Simulation summary

Calculations on In substituting for Pb (site 1 of 2) in Pb3CdSe4 (space group R-3m) (1 in 12) with PBE (remark: doubtful: it includes the strain energy of another functional's geometry) yield a substitutional energy of 0.5 eV.

With rev-vdW-DF2, we obtain for Ga substituting for Pb in La4Pb3 (space group I-43d) (1 in 12) a substitutional energy of 0.6 eV.

With PBE+D3, we obtain for a S atom occupying an As lattice site (SAs) (next to 4 In) in In3Ga3P4As2 (space group P3m1) (1 in 6) (remark: doubtful: it includes the strain energy of another functional's geometry) a substitutional energy of -0.4 eV.

With PBEsol, we obtain for a B atom occupying a C lattice site (BC) in TiTaC2 (space group R-3m) (1 in 14) a substitutional energy of 0.5 eV.

Calculations on a Ga atom occupying a Cd lattice site (GaCd) in CdZn3Se4 (space group P-43m) (1 in 4) with r2SCAN+SOC (remark: doubtful: it includes the strain energy of another functional's geometry) yield a substitutional energy of 1.4 eV.

Calculations on a Rh atom occupying a Pd lattice site (RhPd) in PdSe2 (space group Pa-3) (1 in 8) with WC (remark: doubtful: it includes the strain energy of another functional's geometry) yield a substitutional energy of -0.5 eV.

With PET-OMat-S (machine-learned potential), we obtain for a Ge atom occupying a Pb lattice site (GePb) in rocksalt PbSe (space group Fm-3m) (1 in 16) a substitutional energy of 0.8 eV.

Calculations on a Rb atom occupying a Ba lattice site (RbBa) in BaCaAl8 (space group Cmmm) (1 in 4) with PBE yield a substitutional energy of 1.6 eV.